GGA-PBEsol predicts that NiNbAs (Pnma) has an average volume per atom of 13.9 Å³/atom.
MACE-MPA-0 (machine-learned potential) gives Pd2Ti (I4/mmm) an average volume per atom of 15.7 Å³/atom.
r²SCAN gives FeCdCs4F8 (Cmmm) an average volume per atom of 20.2 Å³/atom.
r2SCAN+rVV10 predicts that SnGaRh2Ta8 (P422) has an average volume per atom of 17.4 Å³/atom.
GGA-PBEsol predicts that SnCaSr2Te4 (P2/m) has an average volume per atom of 33.9 Å³/atom.
r²SCAN predicts that ordered Ga0.5Al0.5N (Cm) has an average volume per atom of 10.9 Å³/atom.
HSE predicts that Ti2Co3Ir2Pt (C2/m) has an average volume per atom of 12.9 Å³/atom.
PET-OMat-S (machine-learned potential) gives Co4Mn3Ti (Im-3m) an average volume per atom of 12.0 Å³/atom.
r²SCAN gives CuAg4 (I4/m) an average volume per atom of 16.2 Å³/atom.
r²SCAN predicts that IrCo7Ti8 (I4/mmm) has an average volume per atom of 13.6 Å³/atom.
r²SCAN predicts that Pb3SnFe2 (Fmm2) has an average volume per atom of 22.2 Å³/atom.
r²SCAN gives Al2GaAsSb2 (Cm) an average volume per atom of 27.0 Å³/atom.